Computed values

Compound	Space group	Functional	Crystal density [g/cc]	E_compound − E_competing phases [meV atom⁻¹]	Atomization energy per atom [eV per atom]	Density of states at the Fermi level [per eV per atom]
Co4Ni3	I4/mmm	DFT-r2SCAN	9.16	27	4.69	0.82